First-principles data

ZrPtSe2Te2 (space group P3m1), +1.5% uniaxial strain along [11-20]
functional: HSE06+D3(BJ)
D(E) averaged from about 0.2 eV below to about 0.2 eV above E<sub>F</sub>: 0.162 states/eV per atom
strain-induced change in total energy: 1.846 meV/atom
uniaxial stress σ (positive in tension): 1.650 GPa

CrRh2 (space group P63/mmc), +2% biaxial strain in the (11-20) plane
functional: PBEsol
D(E) averaged from about 0.2 eV below to about 0.2 eV above E<sub>F</sub>: 0.826 states/eV per atom
strain-induced change in total energy: 17.97 meV/atom
mean in-plane stress σ<sub>∥</sub> (positive = tensile): 10.82 GPa

AgAl7 (space group P-1)
functional: LDA
D(E) averaged from about 0.2 eV below to about 0.2 eV above E<sub>F</sub>: 0.346 states/eV per atom

AlWCN (space group P3m1)
functional: OFR2
D(E) averaged from about 0.2 eV below to about 0.2 eV above E<sub>F</sub>: 0.250 states/eV per atom
average Fermi velocity: 3.920 10⁵ m/s

TiPtCu<sub>2</sub> (space group P4/mmm), using the HfPtCu<sub>2</sub> cell parameters
functional: HSE06
D(E) averaged from about 0.2 eV below to about 0.2 eV above E<sub>F</sub>: 0.395 states/eV per atom
spin polarization around the Fermi energy: 11.91 %
highest spin moment of any atom: 1.207 Bohr magnetons

In3AsS2 (space group Immm)
functional: revTPSS
D(E) averaged from about 0.2 eV below to about 0.2 eV above E<sub>F</sub>: 0.265 states/eV per atom

Ti2NiGa (space group P4/mmm)
functional: PBEsol
D(E) averaged from about 0.2 eV below to about 0.2 eV above E<sub>F</sub>: 0.965 states/eV per atom
average Fermi velocity: 2.552 10⁵ m/s
Voigt–Reuss–Hill shear modulus: 61.17 GPa
Young's modulus E in the Hill approximation: 160.9 GPa
elastic constant C<sub>11</sub>: 192.4 GPa
elastic constant C<sub>12</sub>: 105.6 GPa

NbTi (space group Cmmm), using the NbAl cell parameters
functional: r²SCAN+rVV10
D(E) averaged from about 0.2 eV below to about 0.2 eV above E<sub>F</sub>: 1.542 states/eV per atom
average Fermi velocity: 3.782 10⁵ m/s

Tl<sub>3</sub>BiSe<sub>4</sub> (space group I4/mmm)
functional: r²SCAN+SOC
D(E) averaged from about 0.2 eV below to about 0.2 eV above E<sub>F</sub>: 0.393 states/eV per atom

PdAuO2 (space group R-3m), on the lattice of PdGaO2
functional: r2SCAN
D(E) averaged from about 0.2 eV below to about 0.2 eV above E<sub>F</sub>: 0.760 states/eV per atom
average Fermi velocity: 3.559 10⁵ m/s
Drude plasma energy ħω_p averaged over directions: 5.728 eV
in-plane Drude plasma frequency: 5.202 eV
Drude plasma frequency for light polarized along c: 6.657 eV
direction-averaged ρλ: 7.499 10⁻¹⁶ Ω m²

YZrZn<sub>6</sub> (space group P-6m2)
functional: OFR2
D(E) averaged from about 0.2 eV below to about 0.2 eV above E<sub>F</sub>: 0.445 states/eV per atom

ZrRuNiZn (space group F-43m)
functional: optB88-vdW
D(E) averaged from about 0.2 eV below to about 0.2 eV above E<sub>F</sub>: 0.340 states/eV per atom
average Fermi velocity: 3.497 10⁵ m/s

Y4RuCu3 (space group P4/mmm)
functional: HSE06
D(E) averaged from about 0.2 eV below to about 0.2 eV above E<sub>F</sub>: 0.589 states/eV per atom

ordered Mo<sub>0.75</sub>W<sub>0.25</sub>N (space group P-6m2), +1.6% uniaxial strain parallel to [11-20]
functional: AM05
D(E) averaged from about 0.2 eV below to about 0.2 eV above E<sub>F</sub>: 0.530 states/eV per atom

ScHfZnIn (space group P4mm)
functional: PBEsol
D(E) averaged from about 0.2 eV below to about 0.2 eV above E<sub>F</sub>: 0.728 states/eV per atom
average Fermi velocity: 2.469 10⁵ m/s
Voigt–Reuss–Hill shear modulus: 38.59 GPa
Young's modulus E in the Hill approximation: 102.0 GPa
elastic constant C<sub>11</sub>: 136.3 GPa
elastic constant C<sub>12</sub>: 59.50 GPa

Ge<sub>5</sub>C<sub>3</sub> (space group Cm)
functional: r2SCAN
D(E) averaged from about 0.2 eV below to about 0.2 eV above E<sub>F</sub>: 0.100 states/eV per atom

Y<sub>2</sub>Co<sub>2</sub>RhSn (space group C2/m), using the Y<sub>2</sub>Co<sub>2</sub>RhGe cell parameters
functional: vdW-DF-cx
D(E) averaged from about 0.2 eV below to about 0.2 eV above E<sub>F</sub>: 0.829 states/eV per atom

Ca<sub>2</sub>PtAu (space group P4/mmm)
functional: r2SCAN
remark: doubtful
D(E) averaged from about 0.2 eV below to about 0.2 eV above E<sub>F</sub>: 0.405 states/eV per atom

AgRu7 (space group P4/mmm), on the lattice of AgCu7
functional: PBEsol
D(E) averaged from about 0.2 eV below to about 0.2 eV above E<sub>F</sub>: 0.832 states/eV per atom

ZrVAg (space group P4/nmm)
functional: PBEsol
D(E) averaged from about 0.2 eV below to about 0.2 eV above E<sub>F</sub>: 0.808 states/eV per atom
Voigt–Reuss–Hill shear modulus: 34.80 GPa
Young's modulus E in the Hill approximation: 95.62 GPa
elastic constant C<sub>11</sub>: 180.6 GPa
elastic constant C<sub>12</sub>: 95.23 GPa
elastic constant C<sub>13</sub>: 106.8 GPa

TiIrPtAu (space group Pmmm)
functional: r2SCAN
D(E) averaged from about 0.2 eV below to about 0.2 eV above E<sub>F</sub>: 0.336 states/eV per atom
average Fermi velocity: 3.214 10⁵ m/s

Ru2RhAl3 (space group Cmmm)
functional: PBEsol
D(E) averaged from about 0.2 eV below to about 0.2 eV above E<sub>F</sub>: 0.661 states/eV per atom

AlPtCu<sub>4</sub> (space group F-43m), using the MgPtCu<sub>4</sub> cell parameters
functional: MS1
D(E) averaged from about 0.2 eV below to about 0.2 eV above E<sub>F</sub>: 0.377 states/eV per atom

TaMoN<sub>2</sub> (space group Pmm2)
functional: LDA+SOC
D(E) averaged from about 0.2 eV below to about 0.2 eV above E<sub>F</sub>: 0.385 states/eV per atom
average Fermi velocity: 4.387 10⁵ m/s